Calculated properties

crystal & system & theory & remark & activation energy (E_a) relative to the adsorbed reactant state [eV] \\
\hline
RuOF(ads) → RuF(ads) + O(ads) on the Ru(0001) surface & - & rev-vdW-DF2 & this method missed its lab check & 0.25 \\
surface reaction MoO2Br2_ads → MoO2Br_ads + Br_ads on Mo(110) with 7.1 × 10¹⁴ cm⁻² of preadsorbed NH & supercell area of 1.12 nm² & RPBE//rev-vdW-DF2 & the layer rearranges into a higher form than its reference, and a lower one may exist; the layer has a lower arrangement that the search missed; the search may have missed a lower arrangement of the layer & 0.92 \\